First-principles data

Compound; System; Method; Remark; Result
reaction O2* → 2 O* on Ru(10-15) precovered with 2.2 tmm per nm²; 1.35 nm² cell, tmm: trimethylenemethane; r²SCAN+rVV10//rev-vdW-DF2; "not checked against measurements; the layer rearranges into a lower form than its reference; an adsorbed state may be short-lived; it may split as it lands; the search may have missed a lower arrangement of the layer"; reaction energy for separately adsorbed reactants and products -3.86 eV
gas-phase protolysis Rh(Me-amd)(CO)2 + N2H4 → Rh(NH2NH)(CO)2 + HMe-amd; HMe-amd: N,N'-dimethylacetamidine, Me-amd: N,N'-dimethylacetamidinate; ωB97X-D3(BJ); -; "singlet TS entropy relative to isolated reactants (T = 298 K, p = 1 bar) -179.0 J/(mol K); ΔE_ZPE (singlet TS minus separated reactants) -2.7 kJ mol⁻¹"